Crystal, Symmetry, Functional, Result, experiment
Ag3Bi3SnS8, R-3m, r²SCAN shifted to the HSE06 gap + SOC, long-wavelength limit of the optical refractive index n∞ 3.64; optical permittivity ε_opt 13.3; refractive index at 589 nm 4.51; zero-frequency electronic birefringence Δn(0) 0.357; birefringence value (Δn) at λ = 589 nm 0.154; direct absorption edge (α = 1 μm⁻¹) 1.56 eV, -
CoMnFe(PO4)3, "Pm, monoclinic", r²SCAN+U shifted to the HSE06 gap, long-wavelength limit of the optical refractive index n∞ 1.92; optical permittivity ε_opt 3.67; refractive index at 589 nm 2.02; zero-frequency electronic birefringence Δn(0) 0.154; birefringence value (Δn) at λ = 589 nm 0.204; direct absorption edge (α = 1 μm⁻¹) 2.53 eV, -
Cs3ZrF7, Cm, r²SCAN shifted to the HSE06 gap, long-wavelength limit of the optical refractive index n∞ 1.50; optical permittivity ε_opt 2.24; refractive index at 589 nm 1.51; zero-frequency electronic birefringence Δn(0) 0.008; birefringence value (Δn) at λ = 589 nm 0.008; constringence 79, "Cs3ZrF7 (face-centered cubic, Fm-3m): refractive index = 1.47 (stoichiometric composition)"
Rb2NaAlO3, C2/m, r²SCAN shifted to the HSE06 gap, long-wavelength limit of the optical refractive index n∞ 1.63; optical permittivity ε_opt 2.67; refractive index at 589 nm 1.66; zero-frequency electronic birefringence Δn(0) 0.019; birefringence value (Δn) at λ = 589 nm 0.021; constringence 42, -
Nd2ThS5, "Pnma, orthorhombic", r²SCAN shifted to the HSE06 gap, long-wavelength limit of the optical refractive index n∞ 2.66; optical permittivity ε_opt 7.06; refractive index at 589 nm 2.84; zero-frequency electronic birefringence Δn(0) 0.039; birefringence value (Δn) at λ = 589 nm 0.052; direct absorption edge (α = 1 μm⁻¹) 2.71 eV, -
Fr3ThF7, "Cm, monoclinic", r²SCAN shifted to the HSE06 gap + SOC, long-wavelength limit of the optical refractive index n∞ 1.50; optical permittivity ε_opt 2.26; refractive index at 589 nm 1.51; zero-frequency electronic birefringence Δn(0) 0.009; birefringence value (Δn) at λ = 589 nm 0.009; constringence 74, -
Tl2AgICl6, "C2/m, monoclinic", r²SCAN+rVV10 shifted to the HSE06 gap, long-wavelength limit of the optical refractive index n∞ 2.55; optical permittivity ε_opt 6.50; refractive index at 589 nm 3.46; zero-frequency electronic birefringence Δn(0) 1.188; birefringence value (Δn) at λ = 589 nm 2.634; direct absorption edge (α = 1 μm⁻¹) 1.67 eV, -
K2EuBr4, Pbam, r²SCAN+rVV10 shifted to the HSE06 gap, long-wavelength limit of the optical refractive index n∞ 1.65; optical permittivity ε_opt 2.72; refractive index at 589 nm 1.68; zero-frequency electronic birefringence Δn(0) 0.019; birefringence value (Δn) at λ = 589 nm 0.026; constringence 31, -
CsTl2AcBr6, "R3, rhombohedral", r²SCAN shifted to the HSE06 gap + SOC, long-wavelength limit of the optical refractive index n∞ 1.86; optical permittivity ε_opt 3.46; refractive index at 589 nm 1.92; zero-frequency electronic birefringence Δn(0) 0.026; birefringence value (Δn) at λ = 589 nm 0.030; constringence 19, -
Ca2CuF8, "C2/m, monoclinic", r²SCAN shifted to the HSE06 gap, long-wavelength limit of the optical refractive index n∞ 1.91; optical permittivity ε_opt 3.65; refractive index at 589 nm 1.97; zero-frequency electronic birefringence Δn(0) 0.331; birefringence value (Δn) at λ = 589 nm 0.385; direct absorption edge (α = 1 μm⁻¹) 1.57 eV, -
AgI2, "P-1, triclinic", r²SCAN+rVV10 shifted to the HSE06 gap, long-wavelength limit of the optical refractive index n∞ 3.00; optical permittivity ε_opt 9.02; refractive index at 589 nm 3.00; zero-frequency electronic birefringence Δn(0) 2.132; birefringence value (Δn) at λ = 589 nm 2.307; direct absorption edge (α = 1 μm⁻¹) 1.57 eV, -
Na4Sc3NpS8, "R-3m, rhombohedral", r²SCAN shifted to the HSE06 gap, long-wavelength limit of the optical refractive index n∞ 2.47; optical permittivity ε_opt 6.08; refractive index at 589 nm 2.73; zero-frequency electronic birefringence Δn(0) 0.400; birefringence value (Δn) at λ = 589 nm 0.613; direct absorption edge (α = 1 μm⁻¹) 1.44 eV, -